First-principles data

r²SCAN+rVV10 run on In4BiNi in P4/mmm, tetragonal finished: density of states within about 0.4 eV of the Fermi level = 0.456 states/eV per atom
LDA run on MoPt4 in I4/m finished: density of states within about 0.4 eV of the Fermi level = 0.902 states/eV per atom
MS-PBEl run on Sn3CdSe4 in Pm-3m, cubic finished: density of states within about 0.4 eV of the Fermi level = 0.156 states/eV per atom, energy of mixing from CdSe and SnSe in the Fm-3m structure = 9.476 meV/atom
LDA run on In6NPSb4 in Pmm2, orthorhombic finished: density of states within about 0.4 eV of the Fermi level = 0.134 states/eV per atom